First-principles data

When Ga<sub>2</sub>Nb<sub>3</sub> (P4/mbm) is calculated with r2SCAN, the temperature coefficient of resistance (TCR) at 300 K is 0.37 % per K, the electrical resistivity at 77 K is 2.5 μΩ-cm, the 8 nm wire resistivity at 300 K along the best of three axes is 24 μΩ-cm, the current-weighted electron mean free path at 300 K is 10 nm, the τ<sub>Drude</sub> (300 K) is 19 fs and the electronic contribution to the thermal conductivity at 300 K (Wiedemann–Franz law) is 39 W/(m K).
We ran r2SCAN on Sc<sub>4</sub>Y<sub>3</sub>LaO<sub>12</sub> (Pm) and found that its largest thickness-shear coupling k² is 0.4 %, its thin-film piezo coefficient e31f (max.) is 0.29 C m⁻² and its energy harvesting figure of merit in the optimum orientation is 0.3 GPa.
We ran r²SCAN + spin-orbit coupling on negative charge carriers (e⁻) in VCa<sub>3</sub>N<sub>3</sub> (Cmcm) (remark: The undoped crystal's own electrons and holes change the coefficient by 10 μV/K or more up to 10¹⁹ per cm³ at 900 K, and the second set's often at heavier doping and lower temperature too. Those values hang on the gap, and on giving electrons and holes the same relaxation time. r2SCAN usually makes a gap too narrow. HSE06 gives these bands a gap of 1.89 eV) and found that its peak τ-scaled power factor σS²/τ at 300 K under the constraint abs(S) ≥ 100 μV K⁻¹ is 8.2 ×10¹⁰ W/(m K² s).
We ran r²SCAN+U on VPdF<sub>6</sub> (P-1) and found that its vibrational contribution to the free energy at 50 K is 54 meV per atom, its vibrational contribution to the free energy at 100 K is 51 meV per atom, its vibrational contribution to the free energy at 200 K is 39 meV per atom, its vibrational contribution to the free energy at 298 K is 19 meV per atom, its vibrational contribution to the free energy at 600 K is -83 meV per atom and its vibrational contribution to the free energy at 1000 K is -275 meV per atom.
We ran r2SCAN on AlZr<sub>3</sub>N (Cmcm) and found that its compressive thermal stress along a per unit temperature rise in a fixed cell at 300 K is 2.7 MPa/K, its ∂P<sub>b</sub>/∂T at constant strain at 300 K is 3.1 MPa/K and its thermal pressure slope ∂P<sub>th</sub>/∂T along c at 300 K is 2.8 MPa/K.
When NbGaCa<sub>2</sub>O<sub>6</sub> (C2/m) is calculated with r2SCAN, the ε<sub>s</sub> is 34.
When α-molybdenum digermanide is calculated with r²SCAN + spin-orbit coupling (remark: The undoped crystal's own electrons and holes change the coefficient by 10 μV/K or more up to 10²¹ per cm³ at 300 K, up to 10²¹ at 600 K and up to 10²¹ at 900 K, and the second set's often at heavier doping and lower temperature too. Those values, of which some even have their sign reversed, hang on the overlap, and on giving electrons and holes the same relaxation time. HSE06 gives these bands no gap), the intrinsic σ/τ along the a axis at 300 K is 29 ×10¹⁸ per Ω m s, the intrinsic σ/τ along the a axis at 600 K is 33 ×10¹⁸ per Ω m s, the intrinsic σ/τ along the a axis at 900 K is 38 ×10¹⁸ per Ω m s, the undoped conductivity σ along lattice vector b divided by scattering time τ at 300 K is 32 ×10¹⁸ per Ω m s, the undoped conductivity σ along lattice vector b divided by scattering time τ at 600 K is 35 ×10¹⁸ per Ω m s and the undoped conductivity σ along lattice vector b divided by scattering time τ at 900 K is 39 ×10¹⁸ per Ω m s.
When SnHf<sub>3</sub>Sr<sub>4</sub>O<sub>12</sub> (P-1) is calculated with r2SCAN, the centroid of the Sr-projected phonon DOS is 131 1/cm, the centroid of the Hf-projected phonon DOS is 169 1/cm, the centroid of the Sn-projected phonon DOS is 224 1/cm and the centroid of the O-projected phonon DOS is 400 1/cm.